Calculated properties

With r2SCAN, we obtain for amorphous Co82B13Fe5 alloy (remark: a learned potential made the glass) a harmonic specific heat at 100 K of 0.230 J g⁻¹ K⁻¹, a harmonic specific heat at 150 K of 0.319 J g⁻¹ K⁻¹, a harmonic specific heat at 200 K of 0.370 J g⁻¹ K⁻¹, a harmonic specific heat at 250 K of 0.401 J g⁻¹ K⁻¹, a harmonic specific heat at 300 K of 0.420 J g⁻¹ K⁻¹ and a harmonic specific heat at 400 K of 0.442 J g⁻¹ K⁻¹.

Calculations on a-Si0.34N0.28H0.38 (1.779 g/cc) with r2SCAN+rVV10 (remark: a learned potential made the glass) yield a harmonic specific heat at 500 K of 1.23 J g⁻¹ K⁻¹ and a harmonic specific heat at 600 K of 1.33 J g⁻¹ K⁻¹.

With r2SCAN+rVV10, we obtain for a-Hf0.65Ba0.35O0.99N0.44 (remark: a learned potential made the glass) a harmonic specific heat at 100 K of 0.132 J g⁻¹ K⁻¹, a harmonic specific heat at 150 K of 0.179 J g⁻¹ K⁻¹, a harmonic specific heat at 200 K of 0.215 J g⁻¹ K⁻¹, a harmonic specific heat at 250 K of 0.241 J g⁻¹ K⁻¹, a harmonic specific heat at 300 K of 0.260 J g⁻¹ K⁻¹ and a harmonic specific heat at 400 K of 0.284 J g⁻¹ K⁻¹.

With r2SCAN+rVV10, we obtain for a-SiO2-Al2O3-SrO (molar ratio 50.6:20.5:28.9) (remark: a learned potential made the glass) a harmonic specific heat at 100 K of 0.249 J g⁻¹ K⁻¹, a harmonic specific heat at 150 K of 0.373 J g⁻¹ K⁻¹, a harmonic specific heat at 200 K of 0.475 J g⁻¹ K⁻¹, a harmonic specific heat at 250 K of 0.559 J g⁻¹ K⁻¹, a harmonic specific heat at 300 K of 0.627 J g⁻¹ K⁻¹ and a harmonic specific heat at 400 K of 0.726 J g⁻¹ K⁻¹.

With r2SCAN+rVV10, we obtain for a-Si0.59Mg0.27B0.14O0.6N0.71 (remark: a learned potential made the glass) a harmonic specific heat at 500 K of 1.02 J g⁻¹ K⁻¹ and a harmonic specific heat at 600 K of 1.09 J g⁻¹ K⁻¹.

Calculations on amorphous Bi2O3-doped Ta2O5 (17 mol% Bi2O3) with r2SCAN+rVV10 (remark: a learned potential made the glass) yield a harmonic specific heat at 500 K of 0.330 J g⁻¹ K⁻¹ and a harmonic specific heat at 600 K of 0.342 J g⁻¹ K⁻¹.

Calculations on amorphous Sb26Te74 with r2SCAN+rVV10 (remark: a learned potential made the glass) yield a harmonic specific heat at 100 K of 0.170 J g⁻¹ K⁻¹, a harmonic specific heat at 150 K of 0.184 J g⁻¹ K⁻¹, a harmonic specific heat at 200 K of 0.190 J g⁻¹ K⁻¹, a harmonic specific heat at 250 K of 0.193 J g⁻¹ K⁻¹, a harmonic specific heat at 300 K of 0.194 J g⁻¹ K⁻¹ and a harmonic specific heat at 400 K of 0.196 J g⁻¹ K⁻¹.

Calculations on amorphous C59H41 at 1.643 g/cm³ with r2SCAN+rVV10 (remark: a learned potential made the glass) yield a harmonic specific heat at 100 K of 0.272 J g⁻¹ K⁻¹, a harmonic specific heat at 150 K of 0.457 J g⁻¹ K⁻¹, a harmonic specific heat at 200 K of 0.646 J g⁻¹ K⁻¹, a harmonic specific heat at 250 K of 0.838 J g⁻¹ K⁻¹, a harmonic specific heat at 300 K of 1.03 J g⁻¹ K⁻¹ and a harmonic specific heat at 400 K of 1.39 J g⁻¹ K⁻¹.

With r2SCAN, we obtain for amorphous W65Al19Ni16 alloy (remark: a learned potential made the glass; some cells are partly ordered) a harmonic specific heat at 500 K of 0.181 J g⁻¹ K⁻¹ and a harmonic specific heat at 600 K of 0.183 J g⁻¹ K⁻¹.

Calculations on amorphous C78H22 at 2.661 g/cm³ with r2SCAN+rVV10 (remark: a learned potential made the glass; the glass is under strong stress) yield a harmonic specific heat at 500 K of 1.36 J g⁻¹ K⁻¹ and a harmonic specific heat at 600 K of 1.58 J g⁻¹ K⁻¹.

With r2SCAN, we obtain for amorphous Co63B27W10 alloy (remark: a learned potential made the glass) a harmonic specific heat at 100 K of 0.180 J g⁻¹ K⁻¹, a harmonic specific heat at 150 K of 0.256 J g⁻¹ K⁻¹, a harmonic specific heat at 200 K of 0.305 J g⁻¹ K⁻¹, a harmonic specific heat at 250 K of 0.337 J g⁻¹ K⁻¹, a harmonic specific heat at 300 K of 0.359 J g⁻¹ K⁻¹ and a harmonic specific heat at 400 K of 0.384 J g⁻¹ K⁻¹.

With r2SCAN, we obtain for amorphous Co20Zr80 alloy (remark: a learned potential made the glass) a harmonic specific heat at 500 K of 0.290 J g⁻¹ K⁻¹ and a harmonic specific heat at 600 K of 0.291 J g⁻¹ K⁻¹.

Calculations on a-Li2O-SiO2-B2O3-Al2O3 (molar ratio 26.9:46.2:20.8:6.2) with r2SCAN+rVV10 (remark: a learned potential made the glass) yield a harmonic specific heat at 500 K of 1.23 J g⁻¹ K⁻¹ and a harmonic specific heat at 600 K of 1.31 J g⁻¹ K⁻¹.

With r2SCAN+rVV10, we obtain for a-Si0.71B0.05H0.24 (1.995 g/cc) (remark: a learned potential made the glass; the alloy has partly unmixed) a harmonic specific heat at 100 K of 0.319 J g⁻¹ K⁻¹, a harmonic specific heat at 150 K of 0.500 J g⁻¹ K⁻¹, a harmonic specific heat at 200 K of 0.645 J g⁻¹ K⁻¹, a harmonic specific heat at 250 K of 0.752 J g⁻¹ K⁻¹, a harmonic specific heat at 300 K of 0.830 J g⁻¹ K⁻¹ and a harmonic specific heat at 400 K of 0.930 J g⁻¹ K⁻¹.

With r2SCAN, we obtain for amorphous Fe57B20W13Co10 alloy (remark: a learned potential made the glass) a harmonic specific heat at 100 K of 0.180 J g⁻¹ K⁻¹, a harmonic specific heat at 150 K of 0.251 J g⁻¹ K⁻¹, a harmonic specific heat at 200 K of 0.294 J g⁻¹ K⁻¹, a harmonic specific heat at 250 K of 0.321 J g⁻¹ K⁻¹, a harmonic specific heat at 300 K of 0.338 J g⁻¹ K⁻¹ and a harmonic specific heat at 400 K of 0.359 J g⁻¹ K⁻¹.

With r2SCAN+rVV10, we obtain for a-B54C46 (1.868 g/cc) (remark: a learned potential made the glass) a harmonic specific heat at 100 K of 0.188 J g⁻¹ K⁻¹, a harmonic specific heat at 150 K of 0.393 J g⁻¹ K⁻¹, a harmonic specific heat at 200 K of 0.615 J g⁻¹ K⁻¹, a harmonic specific heat at 250 K of 0.829 J g⁻¹ K⁻¹, a harmonic specific heat at 300 K of 1.02 J g⁻¹ K⁻¹ and a harmonic specific heat at 400 K of 1.33 J g⁻¹ K⁻¹.

With r2SCAN+rVV10, we obtain for a-Si0.52H0.48 (2.115 g/cc) (remark: a learned potential made the glass) a harmonic specific heat at 500 K of 1.20 J g⁻¹ K⁻¹ and a harmonic specific heat at 600 K of 1.27 J g⁻¹ K⁻¹.

With r2SCAN+rVV10, we obtain for amorphous Si76B24 oxynitride with 76% N (remark: a learned potential made the glass) a harmonic specific heat at 100 K of 0.176 J g⁻¹ K⁻¹, a harmonic specific heat at 150 K of 0.331 J g⁻¹ K⁻¹, a harmonic specific heat at 200 K of 0.477 J g⁻¹ K⁻¹, a harmonic specific heat at 250 K of 0.607 J g⁻¹ K⁻¹, a harmonic specific heat at 300 K of 0.719 J g⁻¹ K⁻¹ and a harmonic specific heat at 400 K of 0.892 J g⁻¹ K⁻¹.

Calculations on amorphous Ta50Nb30Bi20 oxide with r2SCAN+rVV10 (remark: a learned potential made the glass) yield a harmonic specific heat at 500 K of 0.370 J g⁻¹ K⁻¹ and a harmonic specific heat at 600 K of 0.383 J g⁻¹ K⁻¹.

Calculations on a-Si0.81Mg0.19O0.42N0.93 with r2SCAN+rVV10 (remark: a learned potential made the glass) yield a harmonic specific heat at 100 K of 0.197 J g⁻¹ K⁻¹, a harmonic specific heat at 150 K of 0.357 J g⁻¹ K⁻¹, a harmonic specific heat at 200 K of 0.501 J g⁻¹ K⁻¹, a harmonic specific heat at 250 K of 0.624 J g⁻¹ K⁻¹, a harmonic specific heat at 300 K of 0.727 J g⁻¹ K⁻¹ and a harmonic specific heat at 400 K of 0.879 J g⁻¹ K⁻¹.

With r2SCAN+rVV10, we obtain for amorphous La2O3-doped SiO2 (2.6 mol% La2O3) (remark: a learned potential made the glass; the cells have voids) a harmonic specific heat at 500 K of 0.895 J g⁻¹ K⁻¹ and a harmonic specific heat at 600 K of 0.955 J g⁻¹ K⁻¹.

Calculations on a-HfO2-Ta2O5-SiO2 (molar ratio 69.7:12.4:18) with r2SCAN+rVV10 (remark: a learned potential made the glass) yield a harmonic specific heat at 500 K of 0.358 J g⁻¹ K⁻¹ and a harmonic specific heat at 600 K of 0.372 J g⁻¹ K⁻¹.

With r2SCAN+rVV10, we obtain for amorphous Hf48La29Al23 oxide (remark: a learned potential made the glass) a harmonic specific heat at 100 K of 0.140 J g⁻¹ K⁻¹, a harmonic specific heat at 150 K of 0.206 J g⁻¹ K⁻¹, a harmonic specific heat at 200 K of 0.257 J g⁻¹ K⁻¹, a harmonic specific heat at 250 K of 0.296 J g⁻¹ K⁻¹, a harmonic specific heat at 300 K of 0.324 J g⁻¹ K⁻¹ and a harmonic specific heat at 400 K of 0.360 J g⁻¹ K⁻¹.

Calculations on a-SiO2-B2O3-Al2O3-GeO2 (molar ratio 60.6:18.7:10.3:10.3) with r2SCAN+rVV10 (remark: a learned potential made the glass) yield a harmonic specific heat at 100 K of 0.273 J g⁻¹ K⁻¹, a harmonic specific heat at 150 K of 0.419 J g⁻¹ K⁻¹, a harmonic specific heat at 200 K of 0.544 J g⁻¹ K⁻¹, a harmonic specific heat at 250 K of 0.649 J g⁻¹ K⁻¹, a harmonic specific heat at 300 K of 0.739 J g⁻¹ K⁻¹ and a harmonic specific heat at 400 K of 0.878 J g⁻¹ K⁻¹.

Calculations on amorphous Hf60Al40 oxynitride with 41% N with r2SCAN+rVV10 (remark: a learned potential made the glass) yield a harmonic specific heat at 100 K of 0.122 J g⁻¹ K⁻¹, a harmonic specific heat at 150 K of 0.186 J g⁻¹ K⁻¹, a harmonic specific heat at 200 K of 0.240 J g⁻¹ K⁻¹, a harmonic specific heat at 250 K of 0.283 J g⁻¹ K⁻¹, a harmonic specific heat at 300 K of 0.316 J g⁻¹ K⁻¹ and a harmonic specific heat at 400 K of 0.359 J g⁻¹ K⁻¹.

With r2SCAN, we obtain for amorphous Co84Zr16 (remark: a learned potential made the glass; some cells are partly ordered) a harmonic specific heat at 100 K of 0.230 J g⁻¹ K⁻¹, a harmonic specific heat at 150 K of 0.300 J g⁻¹ K⁻¹, a harmonic specific heat at 200 K of 0.334 J g⁻¹ K⁻¹, a harmonic specific heat at 250 K of 0.352 J g⁻¹ K⁻¹, a harmonic specific heat at 300 K of 0.362 J g⁻¹ K⁻¹ and a harmonic specific heat at 400 K of 0.373 J g⁻¹ K⁻¹.

With r2SCAN+rVV10, we obtain for a-Sb40S32Se28 (remark: a learned potential made the glass) a harmonic specific heat at 100 K of 0.213 J g⁻¹ K⁻¹, a harmonic specific heat at 150 K of 0.253 J g⁻¹ K⁻¹, a harmonic specific heat at 200 K of 0.273 J g⁻¹ K⁻¹, a harmonic specific heat at 250 K of 0.285 J g⁻¹ K⁻¹, a harmonic specific heat at 300 K of 0.291 J g⁻¹ K⁻¹ and a harmonic specific heat at 400 K of 0.298 J g⁻¹ K⁻¹.

Calculations on a-S62Ga20Ge18 with r2SCAN+rVV10 (remark: a learned potential made the glass) yield a harmonic specific heat at 500 K of 0.509 J g⁻¹ K⁻¹ and a harmonic specific heat at 600 K of 0.516 J g⁻¹ K⁻¹.

Calculations on amorphous Co62B17Fe14Ni7 alloy with r2SCAN (remark: a learned potential made the glass) yield a harmonic specific heat at 500 K of 0.471 J g⁻¹ K⁻¹ and a harmonic specific heat at 600 K of 0.478 J g⁻¹ K⁻¹.

With r2SCAN, we obtain for amorphous Co50Fe21Ti17Nb12 alloy (remark: a learned potential made the glass; some cells are partly ordered) a harmonic specific heat at 500 K of 0.402 J g⁻¹ K⁻¹ and a harmonic specific heat at 600 K of 0.405 J g⁻¹ K⁻¹.

Calculations on amorphous W52Ni37Al11 alloy with r2SCAN (remark: a learned potential made the glass; some cells are partly ordered) yield a harmonic specific heat at 100 K of 0.127 J g⁻¹ K⁻¹, a harmonic specific heat at 150 K of 0.161 J g⁻¹ K⁻¹, a harmonic specific heat at 200 K of 0.178 J g⁻¹ K⁻¹, a harmonic specific heat at 250 K of 0.187 J g⁻¹ K⁻¹, a harmonic specific heat at 300 K of 0.193 J g⁻¹ K⁻¹ and a harmonic specific heat at 400 K of 0.199 J g⁻¹ K⁻¹.

Calculations on a-Al2O3-CaO-SiO2 (molar ratio 35.1:47.3:17.6) with r2SCAN+rVV10 (remark: a learned potential made the glass) yield a harmonic specific heat at 500 K of 0.937 J g⁻¹ K⁻¹ and a harmonic specific heat at 600 K of 0.981 J g⁻¹ K⁻¹.